{"formula": "Si substituting for Al at the coincidence interface of Al3Sc(111) with Si-terminated 3C-SiC(111)", "case": "one impurity atom per 1.16 nm², near-coincidence match of 4:13 surface cells, in-plane rotation 13.9°, misfit accommodated by straining SiC 4.1% and 4.1%", "xc": "DFT (r2SCAN)", "remark": "not checked against measurements; an idealized interface, with no sites tried inside the SiC", "solute segregation energy to the energetically preferred site from a substitutional site in bulk Al₃Sc (negative if bound) [eV]": -0.43}